Calculated properties

Task: estimate the HSE06 on r2SCAN geometries result for an O atom (bonded to 3 In and 1 Ga; 3.60 Å from the defect) at an O vacancy holding two H (charge +2; as one H on metal and a hydroxyl; the missing O was bonded to 1 In and 2 Ga; nearest metals In at 2.0 Å, Ga at 2.2 Å, Ga at 2.2 Å, Ga at 3.2 Å and In at 3.3 Å) in amorphous indium-gallium oxide (1:1 In:Ga) (remark: such values missed their lab check; a learned potential made the glass; the structure isn't a minimum in HSE06).
Answer: quadrupole coupling C_Q of ¹⁷O 2.93 MHz